Computed values

formula; case; theory; remark; IP [eV]
ordered Sn0.5Ge0.5Te; freestanding sheet, strained +2% along both in-plane axes; LDA; doubtful; 4.37
ordered BiSbSe0.5S1.5Te; freestanding sheet; HSE06; doubtful; 6.14
CPH6F; freestanding sheet; PBE+D2; doubtful; 6.74
lead monoxide; freestanding sheet; PBEsol; -; 4.57